Fe₃Co₃Ni (I4mm, No. 107), +2.4% biaxial strain in the (110) plane; DFT (r2SCAN); lattice constant a: 2.463 Å; lattice constant c: 26.11 Å; density: 8.469 g/cm³; mean distance to the nearest neighbour: 2.454 Å; shortest distance from Fe to its first shell of neighbours: 2.463 Å; longest distance from Fe to its first shell of neighbours: 2.686 Å
B₆As₅Sb (Pm, No. 6), -3% biaxial strain in the (100) plane; hybrid DFT (HSE06); lattice constant a: 6.006 Å; lattice constant b: 3.325 Å; lattice constant c: 8.149 Å; density: 5.727 g/cm³; mean distance to the nearest neighbour: 2.032 Å; shortest distance from As to its first shell of neighbours: 2.007 Å
Ga₇AlTe₃Se₅ (P3m1, No. 156), at 2 GPa; HSE06+D3; lattice constant a: 3.833 Å; lattice constant c: 31.84 Å; density: 5.297 g/cm³; mean distance to the nearest neighbour: 2.475 Å; shortest distance from Se to its first shell of neighbours: 2.457 Å; longest distance from Se to its first shell of neighbours: 2.479 Å
SrHfP₂O₈ (P3̄m1, No. 164); hybrid DFT (HSE06); lattice constant a: 5.215 Å; lattice constant c: 7.130 Å; density: 4.509 g/cm³; mean distance to the nearest neighbour: 1.667 Å
PbSi₅ (Fmm2, No. 42), -2% uniaxial strain along [100]; DFT (r2SCAN); lattice constant a: 3.898 Å; lattice constant b: 9.671 Å; lattice constant c: 30.43 Å; density: 4.025 g/cm³; mean distance to the nearest neighbour: 2.396 Å; shortest distance from Si to its first shell of neighbours: 2.340 Å
Y₃PdZn₂ (P4/mmm, No. 123), -1.2% uniaxial strain along [001]; DFT (r2SCAN); lattice constant a: 3.559 Å; lattice constant c: 10.45 Å; density: 6.321 g/cm³; mean distance to the nearest neighbour: 3.045 Å; shortest distance from Zn to its first shell of neighbours: 3.055 Å; longest distance from Zn to its first shell of neighbours: 3.559 Å
MnGeO₂ (Cmc2₁, No. 36); r2SCAN+rVV10; lattice constant a: 3.037 Å; lattice constant b: 14.83 Å; lattice constant c: 4.708 Å; density: 4.998 g/cm³; mean distance to the nearest neighbour: 1.929 Å; shortest distance from Ge to its first shell of neighbours: 1.900 Å
MoSeTe (P1); r2SCAN+D3(BJ); lattice constant a: 6.757 Å; lattice constant b: 7.002 Å; lattice constant c: 7.552 Å; density: 7.097 g/cm³; mean distance to the nearest neighbour: 2.601 Å; shortest distance from Mo to another atom: 2.502 Å
La₃CeCu₂O₈ (Amm2, No. 38); DFT (PBEsol); lattice constant a: 5.607 Å; lattice constant b: 5.610 Å; lattice constant c: 12.11 Å; density: 7.080 g/cm³; mean distance to the nearest neighbour: 2.168 Å; shortest distance from Ce to its first shell of neighbours: 2.257 Å
U₂NiZnSn₂ (P6̄m2, No. 187); DFT (PBEsol); lattice constant a: 4.825 Å; lattice constant c: 5.722 Å; density: 12.05 g/cm³; mean distance to the nearest neighbour: 2.748 Å; shortest distance from Zn to its first shell of neighbours: 2.786 Å; longest distance from Zn to its first shell of neighbours: 3.176 Å
Sr₂Pb₄O₄BrCl₃ (P1, No. 1), -3% biaxial strain in the (001) plane; r2SCAN+rVV10; lattice constant a: 6.738 Å; lattice constant b: 6.804 Å; lattice constant c: 7.933 Å; density: 6.384 g/cm³; mean distance to the nearest neighbour: 2.461 Å; shortest distance from Cl to its first shell of neighbours: 2.841 Å
Ga₅N₂PAs₂ (R3m, No. 160); DFT (r2SCAN); lattice constant a: 3.662 Å; lattice constant c: 45.13 Å; density: 5.298 g/cm³; mean distance to the nearest neighbour: 2.160 Å; shortest distance from P to its first shell of neighbours: 2.298 Å; longest distance from P to its first shell of neighbours: 2.319 Å